Simulation summary

Pmc21 InGaN2(010) [wurtzite (10-10)] on P-3m1 Tm2O2S(0001) by r2SCAN+rVV10 with HSE06 band edges (remark: 4f levels left out) → valence-band edge of InGaN2 above that of Tm2O2S 0.35 eV, conduction-band edge of InGaN2 above that of Tm2O2S -2.19 eV
Au(100) contact to α-In2Se3 monolayer (tetrahedral In down) by r2SCAN+rVV10 → work of separation without relaxation 0.553 J/m^2, interlayer distance 2.735 angstrom, contact work function 5.143 eV, vacuum level shift on adding the 2D layer 0.613 eV
cubic SrTiO3(100) contacted by tetragonal Sn(100) by r2SCAN+rVV10 with HSE06 band edges (remark: this method failed a lab check: a barrier's change between two metals on one substrate) → n-SBH 0.45 eV, p-SBH 2.89 eV
RhBi/Si(110) Schottky junction by r2SCAN with HSE06 band edges (remark: this method failed its lab check) → n-SBH 0.47 eV, p-SBH 0.65 eV
tetragonal CuAlSe2(110)/rhombohedral LaAlO3(10-14) heterojunction by r2SCAN+rVV10 with HSE06 band edges → valence-band edge of CuAlSe2 above that of LaAlO3 3.12 eV, conduction-band edge of CuAlSe2 above that of LaAlO3 0.19 eV
Sr0.5Pb0.5Zr0.5Hf0.5O3–LaAl0.5Y0.5O3 heterointerface (substrate: LaAl0.5Y0.5O3(001)) by a dielectric-dependent hybrid+SOC (remark: this method failed a lab check: barrier for electrons) → conduction-band edge of LaAl0.5Y0.5O3 above that of Sr0.5Pb0.5Zr0.5Hf0.5O3 1.992 eV
a-SiO2/largely crystalline HfO2 with a dipole layer of mixed oxide, 75% In plus 25% Lu by r²SCAN (remark: a learned potential made the glass) → ΔV_th -0.205 V, increase in total thickness (Δd) 2.389 angstrom, formation energy E_f per cation (crystalline oxide reference) 0.345 eV
PbSnO3–LaScO3 heterointerface (substrate: PbSnO3(001)) by a dielectric-dependent hybrid+SOC (remark: this method failed a lab check: barrier for electrons) → conduction-band edge of LaScO3 above that of PbSnO3 2.476 eV
orthorhombic LaYO3(001)/cubic ZrO2(110) heterojunction by r2SCAN+rVV10 with HSE06 band edges → valence-band edge of LaYO3 above that of ZrO2 -0.38 eV, conduction-band edge of LaYO3 above that of ZrO2 0.98 eV
InAs0.5625P0.4375/In0.6875Al0.3125P0.625Sb0.375 on GaSb(001) by HSE06+SOC → conduction-band edge of In0.6875Al0.3125P0.625Sb0.375 above that of InAs0.5625P0.4375 0.616 eV, valence-band edge of InAs0.5625P0.4375 above that of In0.6875Al0.3125P0.625Sb0.375 -0.226 eV, calculated band gap E_g of InAs0.5625P0.4375 0.565 eV, calculated band gap E_g of In0.6875Al0.3125P0.625Sb0.375 0.955 eV
Ti2N on ZnO(0001) by r²SCAN → areal energy density of the interface -2.53 J/m^2
orthorhombic YF3(101) contacted by antifluorite Rh2P(111) by r2SCAN+rVV10 with HSE06 band edges (remark: this method failed a lab check: a barrier's change between two metals on one substrate) → n-SBH 3.65 eV, p-SBH 6.67 eV